r2SCAN predicts that Ga$_2$Ir$_2$Mn in P$\bar{3}$m1 has a cell volume per atom of 15.7 Å^3/atom. r2SCAN gives a (110)-oriented surface of PtRh$_2$Zr in P4/mmm a surface formation energy of 2.49 J/m^2. r2SCAN gives FeMnB$_4$ in Cmmm a magnetization M of 0.00 μB/atom. r2SCAN predicts that PdLa$_2$SiO$_6$ in P2$_1$/c has a magnetization M of 0.00 μB/atom.